Simulation summary

a freestanding (010)-oriented monoclinic ZrO2 (P21/c) thin film with a thickness of 6 cation layers (with 2 HCl taken up on each face per 27 Å² cell) was studied in r2SCAN+rVV10 (remark: not checked against measurements), where its mean bond length of OH bound to 2 cations (at the surface) equals 2.10 Å and its mean Bader charge of OH bound to 2 cations (at the surface) equals -0.66 e.
Within scalar-relativistic r2SCAN, a neutral Mg atom interacting with a neutral K atom in vacuum (lowest electronic state found, the interaction energy over the bare nuclei's repulsion) (remark: not checked against measurements) is found to have a screening function (0.4 Å apart) of 0.133, a screening function (0.45 Å apart) of 0.110, a screening function (0.5 Å apart) of 0.0899, a screening function (0.6 Å apart) of 0.0623, a screening function (0.7 Å apart) of 0.0454 and a screening function (0.8 Å apart) of 0.0348.
F bound to the Nb vacancy in niobium trialuminide [I4/mmm, tetragonal] (F next to 2 Al, including the vacancy's formation, F taken from F2 gas, removed Nb referred to the pure element) was studied in RPBE on rescaled r2SCAN geometries (remark: not checked against measurements), where its solution energy (without zero-point energy) equals -0.22 eV and its solution energy (with zero-point energy from r2SCAN) equals -0.20 eV.
the gas-phase dissociative electron attachment e⁻ + NEt3 → NEt2⁻ + C2H5 (parent molecule: triethylamine) was studied in PBE0-D3(BJ)//ωB97X-D3(BJ) (remark: not checked against measurements), where its thermochemical threshold energy at 0 K equals 2.38 eV.
Within rev-vdW-DF2, an ordered monolayer of the alkyne C6H10 (R-C≡CH → RCC* + ½ H2, R = butyl) on bare Ru(0001) substrate (5.29 molecules per nm², 1 per cell) (remark: this kind of calculation missed its lab check; such tilts were far too large) is found to have a tilt of the tails from the surface normal of 17 degrees.
Substitutional nitrogen on the oxygen site in zincite (zinc oxide) (charge +1, spin 1, about C1 symmetry, nucleus: N with 4 Zn at 2.01 to 2.25 Å, part of the defect and with the most spin) was studied in DD-PBE0 on HSE06 geometries (remark: this charge is never the stable one), where its isotropic ¹⁴N hyperfine coupling a equals 14.9 MHz, its axial ¹⁴N hyperfine coupling b (A∥ = a + 2b) equals -17.1 MHz, its quadrupole coupling eQVzz/h of ¹⁴N equals -6.11 MHz and its net spin on the atom (in its Voronoi cell) equals 1.413 electrons.
scission of surface-bound Zn(C2H5)F into surface-bound ZnF and C2H5 on Mo(110) was studied in rev-vdW-DF2, where its Zn-C distance in the transition state (breaking bond) equals 2.55 Å, its magnitude of the transition state's imaginary frequency (rigid slab) equals 110 cm-1, its net Bader charge on the adsorbate in the transition state equals -0.91 e and its zero-point correction to the forward barrier equals -0.01 eV.
An indium vacancy defect adjacent to substitutional silicon on the gallium site in IGZO [P2/m, monoclinic] (Ga and Zn ordered in rows, charge -1, spin 1/2, on the In site with 6 O at a mean 2.19 Å, about C1 symmetry, nucleus: In with 6 O at 2.09 to 2.26 Å, 2.24 Å from the atom with the most spin) was studied in HSE06 (remark: the isotropic part lacks core polarization), where its principal ¹¹⁵In hyperfine value (smallest in size) equals -72.3 MHz, its principal ¹¹⁵In hyperfine value (middle in size) equals -73.2 MHz and its principal ¹¹⁵In hyperfine value (largest in size) equals -79.5 MHz.
An O atom (bonded to 2 In and 1 Ga; 3.59 Å from the defect) at an O vacancy (charge 0; the missing O was bonded to 2 In and 1 Ga; nearest metals Ga at 1.6 Å, In at 1.7 Å, In at 2.2 Å, Zn at 2.7 Å and Ga at 2.7 Å) in amorphous oxide with a metal composition of In:Ga:Zn = 1:3:2 was studied in r2SCAN (remark: not checked against measurements; a learned potential made the glass; with the core hole its sign may differ), where its initial-state O 1s binding-energy shift (relative to its element's mean in the defect-free film) equals 0.18 eV and its initial-state O 1s binding-energy shift (relative to the same atom without the defect) equals -0.01 eV.
the gas-phase reaction Ga(dmp) → Ga + dmp (dmp: 3-dimethylaminopropyl) was studied in a collision-limit estimate on ωB97M(2)//PBE0-D3(BJ) (remark: not checked against measurements), where its log10 of an upper bound on the high-pressure rate constant in s⁻¹ (200 °C) equals -15.1, its log10 of an upper bound on the high-pressure rate constant in s⁻¹ (300 °C) equals -9.4 and its log10 of an upper bound on the high-pressure rate constant in s⁻¹ (400 °C) equals -5.4.
the aqueous conversion of [Fe(NO3)2(H2O)4]⁺ (octahedral, sextet, ligand bound by 2 O) to [Fe(NO3)2(H2O)4]⁺ (dodecahedral, sextet, ligand bound by 4 O) (ligand, in any protonation state: nitrate) was studied in PBE0-D3(BJ)/SMD//B3LYP-D4 with no outer waters (remark: not checked against measurements), where its standard Gibbs energy change at 25 °C equals 11.5 kJ/mol.
Within HSE06 on r2SCAN geometries, an O atom (bonded to 3 Ga; 3.38 Å from the defect) at an O vacancy holding two H (charge +2; as one H on metal and a hydroxyl; the missing O was bonded to 3 Ga; nearest metals Ga at 1.8 Å, Ga at 1.9 Å, Ga at 2.4 Å, Ga at 3.1 Å and Ga at 3.5 Å) in amorphous-phase Ga2O3 (remark: such values missed their lab check; a learned potential made the glass) is found to have a quadrupole coupling C_Q of ¹⁷O of 6.33 MHz.
Within B2GP-PLYP-D3(BJ)//ωB97X-D3(BJ), the gas-phase ion-pair formation e⁻ + OMCTS → C7H21O4Si4⁺ (SMILES C[Si]1O[Si](C)(C)O[Si](C)(C)O[Si](C)(C)O1) + CH3⁻ + e⁻ (parent molecule: octamethylcyclotetrasiloxane) (remark: not checked against measurements) is found to have a thermochemical threshold energy at 0 K of 9.56 eV.
Within harmonic transition-state theory on r2SCAN+rVV10//rev-vdW-DF2, chlorine transfer from adsorbed Ta(NH3)Cl2 to the N-terminated ε-TaN(10-11) surface to form adsorbed Ta(NH3)Cl (remark: the same calculation in rev-vdW-DF2 missed its lab check on barriers) is found to have a log10 of the forward rate constant in s⁻¹ (200 °C) of 10.6, a log10 of the forward rate constant in s⁻¹ (300 °C) of 11.1, a log10 of the forward rate constant in s⁻¹ (400 °C) of 11.5 and a log10 of the backward rate constant in s⁻¹ (300 °C, per site at unit coverages) of 7.0.
Silver diffusing by the vacancy mechanism in Ti2AlC (titanium aluminum carbide) [P63/mmc, hexagonal] (on Al's site, paired with a vacancy of Al) was studied in r2SCAN, where its magnetic moment of Ag (at the transition state) equals 0.0 μB, its relaxation volume (at the transition state) equals 3.6 Å³, its shortest Ag-Ti distance (at the transition state) equals 2.87 Å and its shortest Ag-Al distance (at the transition state) equals 2.91 Å.
the gas-phase reaction InCl2(SMe) → InCl2 + SMe was studied in a collision-limit estimate on CCSD(T)//PBE0-D3(BJ) (remark: not checked against measurements), where its log10 of an upper bound on the high-pressure rate constant in s⁻¹ (200 °C) equals -11.6, its log10 of an upper bound on the high-pressure rate constant in s⁻¹ (300 °C) equals -6.3 and its log10 of an upper bound on the high-pressure rate constant in s⁻¹ (400 °C) equals -2.6.
The lithium interstitial in zinc-blende indium phosphide [F-43m, cubic] (charge +1, no free-carrier scattering) was studied in PBEsol (partly with r2SCAN force constants) + T-matrix and Boltzmann transport (remark: the same calculation in r2SCAN missed its lab check on dopants that give free carriers; the defect's scattering is probably a little low), where its threshold defect concentration (lowering the lattice thermal conductivity at 300 K by 10%) equals 1.8e+19 cm⁻³ and its threshold defect concentration (lowering the lattice thermal conductivity at 300 K by 50%) equals 3e+20 cm⁻³.
Bis(acetylacetonato)dioxomolybdenum adsorbed on a full inhibitor layer of aniline (bound by aniline → C6H6N* + ½ H2; 2.0 per nm²), less one molecule per cell, on clean tungsten (110) surface (1.48 nm² cell) was studied in transition-state theory on optB88-vdW//r2SCAN+rVV10 (remark: not checked against measurements; with estimated vibrations), where its Arrhenius activation energy of molecular desorption (250 °C) equals 5.44 eV, its log10 of the rate constant of molecular desorption in s⁻¹ (150 °C) equals -41.9, its log10 of the rate constant of molecular desorption in s⁻¹ (250 °C) equals -29.5 and its log10 of the rate constant of molecular desorption in s⁻¹ (350 °C) equals -21.1.
Within r2SCAN, a Si dangling bond (backed by two Si and one O) near the interface of SiO2 on Si(001) (model 3) (0.7 Å into the Si from interface 2, total charge 0, reaction: Si-H → H in one of that atom's back bonds) (remark: one path at one site in one model; only H's modes are counted, with one too many at the saddle; the same calculation in HSE06 missed its lab check) is found to have a zero-point correction to the forward barrier (with hydrogen) of -0.046 eV, a zero-point correction to the forward barrier (with deuterium) of -0.033 eV, a zero-point correction to the reverse barrier (with hydrogen) of -0.013 eV, a zero-point correction to the reverse barrier (with deuterium) of -0.009 eV, a zero-point correction to the reaction energy (with hydrogen) of -0.033 eV and a zero-point correction to the reaction energy (with deuterium) of -0.024 eV.
the loss of F⁻ from SiHFI2 on gas-phase electron attachment to leave neutral SiHI2 was studied in B2GP-PLYP-D3(BJ)//ωB97X-D3(BJ) (remark: not checked against measurements), where its thermochemical threshold energy at 0 K equals 2.88 eV.
Within PBE0-D3(BJ)//ωB97X-D3(BJ), the gas-phase dissociative electron attachment e⁻ + WF5(OH) → WF4(OH) + F⁻ (remark: not checked against measurements) is found to have a thermochemical threshold energy at 0 K of 1.49 eV.
Substitutional antimony on the gallium site in cubic gallium arsenide (charge +2, atom: As with 3 Ga at 2.50 Å and 1 Sb at 2.62 Å, 2.6 Å from the defect) was studied in HSE06 ΔSCF on r2SCAN geometries (remark: such values missed their lab check; one k-point can split like atoms by about 0.3 eV), where its core-level As 3d binding-energy shift (relative to the perfect crystal) equals 1.05 eV.
The reaction O-H* + Ru(EtCp)2 → O-Ru(EtCp)* + EtCpH (Ru(EtCp)2 = bis(ethylcyclopentadienyl)ruthenium) at a full inhibitor layer of (diethylamino)trimethylsilane (bound by SiMe3(NEt2) + H* → SiC3H9* + C4H11N; 0.7 per nm²) on methylated amorphous SiO2 (a model of SiOCH), with 2.8 Si-CH3 and 1.4 OH per nm² (1.45 nm² cell) was studied in r2SCAN+rVV10 (remark: one patch of a glass that a learned potential made; the slab may have a lower form), where its Bader charge of the reacting O atom at the transition state equals -1.44 e, its Bader charge of the reacting H atom at the transition state equals 0.42 e, its Bader charge of the reacting Ru atom at the transition state equals 0.81 e and its Bader charge of the reacting C atom at the transition state equals -0.18 e.
The band of the bend of OH bonded to Hf and Zn (the lower in wavenumber of 2 such; one mode per cell) at the reacting site after the step O-H* + ZnEt2 → O-ZnEt* + C2H6 on (-111) facet of monoclinic HfO2 hydroxylated to 2.3 terminal and 2.3 bridging OH sites per nm² (1.3 nm² cell) was studied in r2SCAN+rVV10 (remark: such values missed their lab check in r2SCAN+rVV10; the product may have lower forms), where its harmonic wavenumber equals 541 cm-1.
gaseous ZrCp2H2 was studied in PBE0-D3(BJ), where its shortest Zr-C distance (centre to ligand) equals 2.471 Å, its longest Zr-C distance (centre to ligand) equals 2.515 Å, its Zr-H distance (centre to ligand) equals 1.861 Å, its intrinsic atomic orbital charge on the central Zr equals 1.06 e and its Bader charge on the central Zr equals 2.01 e.
Within r2SCAN with HSE06 band edges, the sodium interstitial in ferroelectric lithium tantalate (remark: a lower state may be missing; the guest may have taken a host atom's site) is found to have a zero phonon line (hole capture at charge 0) of 5.09 eV, a relaxation energy (hole capture at charge 0) of 1.28 eV, a mean phonon energy (hole capture at charge 0) of 101 meV, a lower bound on the Huang Rhys factor (hole capture at charge 0) of 12.7, a classical barrier to nonradiative capture (hole capture at charge 0) of 2.82 eV and an emission width at 300 K (hole capture at charge 0) of 0.87 eV.
Within TASK on r2SCAN geometries, antimony-doped R3m InGaZnO4 with a dopant concentration of 1.4×10²¹ cm⁻³ (11.1% of the indium sites) (crystal with Ga and Zn in separate layers, periodic array of neutral dopants, at the undoped r2SCAN lattice, no spin-orbit coupling) (remark: not checked against measurements) is found to have a band velocity relative to the undoped band's (corrected for the array's band folding, conduction band, at the level that one electron per dopant would reach) of 0.95, a spectral weight kept by the unfolded band (conduction band, at the level that one electron per dopant would reach) of 82 %, a share of the band on Sb (conduction band, at the level that one electron per dopant would reach) of 3.1 % and a share of the band on the replaced atom before doping (conduction band, at the level that one electron per dopant would reach) of 2.8 %.
an adsorbed Cu monomer on Co(0001) stretched biaxially by 1.5% was studied in r2SCAN+rVV10 (remark: not checked against measurements), where its hopping diffusion barrier in the easiest direction equals 0.070 eV.
Within r2SCAN, the N dopant at the O site of amorphous Ga-Zn-O with cation ratio Ga:Zn = 2:1 (at an O site originally bonded to Ga at 1.85 Å, Ga at 2.03 Å, Zn at 2.12 Å, Zn at 2.15 Å) (remark: a learned potential made the glass; not checked against measurements, and a related check on crystals missed; a single hole may be bound too weakly; one site in one model; includes a lasting rearrangement of the glass) is found to have an effective correlation energy U of -0.23 eV.
Within ωB97M-V//ωB97X-D3(BJ), gaseous FeCp(SiH3)(CO) (name: carbonyl(cyclopentadienyl)(silyl)iron) is found to have a Fe 3d share of the orbital emptied by vertical ionization of 81 %, a C 2p share of the orbital emptied by vertical ionization of 11 %, a O 2p share of the orbital emptied by vertical ionization of 5 % and a root-mean-square radius of the orbital emptied by vertical ionization of 1.2 Å.
Within ωB97M-V/SMD//B3LYP-D4 with no outer waters, [Fe(H2NSO3)(H2O)5]²⁺ in aqueous solution (octahedral, sextet, ligand bound by 1 sulfuryl O; ligand, in any protonation state: sulfamate) is found to have a HOMO energy of -11.251 eV, a LUMO energy (may be a diffuse state) of -2.447 eV, a continuum solvation energy of -1008.4 kJ/mol and a dipole moment (about the center of mass) of 23.61 D.
Within ωB97M-V//ωB97X-D3(BJ), CHF3⁺ → H⁺ + CF3 in the gas phase (remark: not checked against measurements) is found to have a dissociation energy at 0 K of 4.52 eV.